DFT results

crystal; space group; method; remark; result
CrFe4Ir; F-43m; r2SCAN meta-GGA; -; net spin moment 1.3 μB per atom
AuPt; R3̄m; r2SCAN meta-GGA; -; N(EF) including spin-orbit coupling 0.70 per eV per atom
Rb3K2CuAs2; R-3m; r2SCAN+rVV10; -; "minimum Cu–As interatomic distance 2.31 Å; minimum K–As interatomic distance 3.39 Å; minimum Rb–Cu interatomic distance 3.42 Å; minimum Rb–K interatomic distance 3.58 Å"
Ga₃Zn₃La; P2₁/m; r2SCAN meta-GGA; -; "minimum Zn–Ga interatomic distance 2.52 Å; shortest Ga–Ga bond length 2.55 Å; shortest Zn–Zn bond length 2.60 Å; minimum La–Ga interatomic distance 3.14 Å"
Pt₈LaBaB₂; P6/mmm; r2SCAN meta-GGA; -; "real part of the dielectric constant at a wavelength of 633 nm 1.8; absorptive part ε2 of the complex permittivity for 633 nm light 21"
BiLiO₂; P4/nmm; r2SCAN+rVV10; -; "Bi 6s orbital occupancy per atom 1.7; centroid of the occupied Bi 6s PDOS (E_VBM = 0) -8.83 eV; Bi 6p orbital occupancy per atom 1.5; centroid of the occupied Bi 6p PDOS (E_VBM = 0) -3.79 eV; O 2p orbital occupancy per atom 5.1; centroid of the occupied O 2p PDOS (E_VBM = 0) -2.60 eV"
C₆H₁₄Ge₃N₂O₆; P2₁2₁2; r2SCAN+rVV10 shifted to the HSE06 gap; -; "photon energy at which the direct absorption coefficient reaches 1 μm⁻¹ 5.61 eV; calculated optical absorption onset relative to Eg 0.08 eV; photon energy at which the direct absorption coefficient reaches 10 μm⁻¹ 6.85 eV; direct absorption coefficient at 589 nm 0.00 per μm; ideal solar cell efficiency for a 0.5 μm thick absorber with direct absorption only 0.0 %"
Sc₂YS₃; Immm; r2SCAN meta-GGA; -; Fermi-level density of states 0.49 per eV per atom
LaPt2Ge2; P21/m; r2SCAN meta-GGA; -; "real part of the dielectric constant at a wavelength of 633 nm -3.0; absorptive part ε2 of the complex permittivity for 633 nm light 13"
Al₂PtSrGe; I4mm; r2SCAN meta-GGA; -; "Ge 4p orbital occupancy per atom 3.4; occupied Ge 4p band centre relative to EF -2.77 eV"
sodium cobalt(II) phosphate (NaCoPO₄); P2₁/c; r2SCAN+U; -; "elastic modulus c11 73.0 GPa; elastic modulus c12 33.0 GPa; elastic modulus c13 45.7 GPa; elastic modulus c22 59.6 GPa; elastic modulus c23 41.6 GPa; elastic modulus c33 93.7 GPa"
VErCsBr₆; P312; HSE06 hybrid DFT; 4f levels left out; calculated minimum direct band gap 4.25 eV
HfReSi; P-62m; r2SCAN meta-GGA; -; "real part of the dielectric constant at a wavelength of 633 nm 25; absorptive part ε2 of the complex permittivity for 633 nm light 16"
SrTe₃S₆; Cmc2₁; r2SCAN+rVV10 shifted to the HSE06 gap; -; "calculated optical absorption onset relative to Eg 0.36 eV; photon energy at which the direct absorption coefficient reaches 10 μm⁻¹ 2.02 eV; direct absorption coefficient at 589 nm 14 per μm; ideal solar cell efficiency for a 0.5 μm thick absorber with direct absorption only 24.0 %"
Ru₃Hf₂Sc; P3̄m1; r2SCAN meta-GGA; -; (ρλ)_max (worst transport axis) 15.3 ×10⁻¹⁶ Ω m²
BaAu10In; Pmmm; r2SCAN meta-GGA; -; "lightness (L*) 80; a* coordinate in CIELAB color space 2; color parameter b* 9; colour coordinate C* (CIELAB) 9"